Calculated properties

When C4H4Li2O6 (lithium tartrate) in C2, no. 5 is calculated with HSE, the calculated smallest direct band-gap energy Eg,dir is 6.50 eV and the calculated Eg (with SOC) is 6.33 eV.
We ran r²SCAN on Cs2F7I in C2/c, no. 15 and found that its calculated smallest direct band-gap energy Eg,dir is 4.10 eV and its calculated Eg (with SOC) is 3.90 eV.
When Ag2MnO6Pu in R-3, no. 148 is calculated with r²SCAN, the calculated smallest direct band-gap energy Eg,dir is 0.29 eV and the calculated Eg (with SOC) is 0.08 eV.
We ran HSE on BCdKO3 in P6_3/mmc, no. 194 and found that its calculated smallest direct band-gap energy Eg,dir is 4.02 eV and its calculated Eg (with SOC) is 4.02 eV.